First-principles data

## tetragonal chromium heminitride (space group P4₂/mnm, No. 136)
HSE06 hybrid DFT results
remark: doubtful: it includes the strain energy of another functional's geometry
energy of formation: 0.49 eV per atom
expt.: Cr2N (P-31m): formation enthalpy = -30 kcal/mol (298.15 K)

## Ca2ZnSeO6 (space group R-3)
DFT (PBEsol) results
energy of formation: -1.92 eV per atom

## tetragonal MnGaSn intermetallic (space group I4/mmm, No. 139), spin-polarized, FM
optB86b-vdW results
remark: doubtful: it includes the strain energy of another functional's geometry
energy of formation: -0.05 eV per atom

## B2 lanthanum monoarsenide
MS0 results
energy of formation: -1.28 eV per atom
expt.: LaAs (NaCl structure, Fm-3m): formation enthalpy = -1.58 eV/atom

## orthorhombic CuPtO₃ (copper platinum oxide) (space group Cmmm, No. 65)
TPSS results
remark: doubtful: it includes the strain energy of another functional's geometry
energy of formation: -0.50 eV per atom

## monoclinic TaWS₅ (tantalum tungsten sulfide) (space group C2/c, No. 15)
r2SCAN meta-GGA results
energy of formation: -0.48 eV per atom

## CaLiGa3 (space group I-4m2)
r²SCAN+SOC results
energy of formation: -0.48 eV per atom

## orthorhombic zirconium orthosilicate (space group Pmmm, No. 47)
SevenNet-0 (machine-learned potential) results
energy of formation: -2.68 eV per atom
expt.: ZrSiO4 (zircon, I41/amd): formation enthalpy = -2033.4 kJ/mol, or -3.5125 eV/atom (298 K)

## SeS2 (space group P63/mmc)
PET-OMat-S (machine-learned potential) results
remark: doubtful: it includes the strain energy of another functional's geometry
energy of formation: 0.61 eV per atom

## triclinic AlGaV₂O₈ (aluminum gallium vanadium oxide) (space group P-1, No. 2)
r2SCAN meta-GGA results
energy of formation: -2.59 eV per atom

## rhombohedral LaFe₂BiO₆ (lanthanum iron bismuth oxide) (space group R-3, No. 148)
r2SCAN meta-GGA results
remark: not the ground state
energy of formation: -1.95 eV per atom

## Cu4P3Te4 (space group P-1)
r2SCAN meta-GGA results
energy of formation: -0.07 eV per atom

## rhombohedral KNdSe₂ (potassium neodymium selenide) (space group R-3m, No. 166)
DFT (PBEsol) results
remark: not the ground state
energy of formation: -1.71 eV per atom

## orthorhombic MnGeSb₂O₈ (space group Cmmm, No. 65)
r2SCAN meta-GGA results
remark: not the ground state
energy of formation: -1.67 eV per atom

## Sr5Ag (space group P4/mmm)
PET-MAD-S 1.6 (machine-learned potential) results
energy of formation: -0.07 eV per atom

## tetragonal LaIrFeB₂ (lanthanum iridium iron boride) (space group I-4m2, No. 119)
DFT (PBEsol) results
energy of formation: -0.54 eV per atom

## triclinic TaWRh₄Ni₂ intermetallic (space group P1, No. 1)
HSE06 hybrid DFT results
remark: doubtful: it includes the strain energy of another functional's geometry
energy of formation: -0.41 eV per atom

## HfZr2Ge2 (space group P3m1)
DFT (PBEsol) results
energy of formation: -0.27 eV per atom

## tetragonal Nb₅O₂ (niobium oxide) (space group I4/mmm, No. 139)
HSE06+D3(BJ) results
energy of formation: -1.06 eV per atom

## Li5NCl2 (space group Immm)
PET-OMAD-S+D3(BJ) (machine-learned potential) results
energy of formation: -1.23 eV per atom

## barysilite-type Pb₃Si₂O₇
SevenNet-0 (machine-learned potential) results
energy of formation: -2.05 eV per atom

## trigonal RbLiAgF₆ (rubidium lithium silver fluoride) (space group P-31c, No. 163)
WC results
remark: doubtful: it includes the strain energy of another functional's geometry
energy of formation: -1.78 eV per atom

## Sc3Sb2Te (space group P63/mmc)
HSE06 hybrid DFT results
remark: doubtful: it includes the strain energy of another functional's geometry
energy of formation: -1.23 eV per atom

## orthorhombic WNb₂Cr₂N₅ (tungsten niobium chromium nitride) (space group Imm2, No. 44)
DFT (PBEsol) results
energy of formation: -0.72 eV per atom